AuAgAl [R3m], (11-20) surface, 7.4 Å film by DFT-PBE (remark: doubtful: it includes the strain energy of another functional's geometry) → surface energy 0.84 J/m2
ordered Al0.5In0.5N [No. 8] by PBE0 → calculated band gap 3.24 eV [observed: Al0.5In0.5N (alloy, wurtzite, P63mc): optical gap 2.56 eV (film, sputtered on sapphire, degenerate n-type 10^20-10^21 cm-3, Burstein-Moss shifted)]